Calculated properties

CH3NCH* → CH3N* + CH* on Co(0001) by RPBE//rev-vdW-DF2 (remark: the barrier may be too low, as DFT didn't follow the whole path) -> reaction barrier measured from the adsorbed reactant 1.03 eV
HCHO* → CH2* + O* on the Al-terminated θ-CuAl2(001) surface by optB88-vdW//rev-vdW-DF2 (remark: the same calculation in rev-vdW-DF2 missed its lab check) -> reaction barrier measured from the adsorbed reactant 0.61 eV, Ea,app (from the gas-phase reactant) -2.02 eV